amorphous phase of InGaZnO$_4$ (270 K/ps quench), Zn atom (bonded to 4 O; 3.84 Å from the defect) at an O vacancy (charge +2; the missing O was bonded to 2 In and 1 Zn; nearest metals Zn at 2.0 Å, In at 2.5 Å, In at 2.6 Å, Zn at 2.8 Å and Zn at 3.0 Å) | r²SCAN (remark: not checked against measurements; a learned potential made the glass; includes a lasting rearrangement of the glass; without the cell's charged background, about 0.2 eV higher per unit of positive charge; with the core hole its sign may differ) | Zn 1s binding energy shift without final-state effects, relative to the Zn average in the defect-free film 0.20 eV | initial-state contribution to the Zn 1s binding energy shift, referenced to the same atom with no defect present 0.13 eV